Formula & System & Functional & Remark & Infrared intensity per cell, sum of the two in-plane polarizations [km/mol] \\
\hline
OH-terminated α-cristobalite SiO$_{2}$(101) with 4.9 single Si-OH groups per nm² & band of the umbrella of CH3 bonded to N (4 modes per cell) at the reacting site after the step Hf-O-H* + SiH(NMe2)3 → Hf-O-SiH(NMe2)2* + HNMe2 (earlier: HfCl4 binds at O-H and loses Cl as HCl, then H2O replaces the grafted group's Cl with OH, releasing HCl (three times)), 1.6 nm² cell & DFT-PBEsol & not checked against measurements; the product may have lower forms; rough, from few k-points & 5.9 \\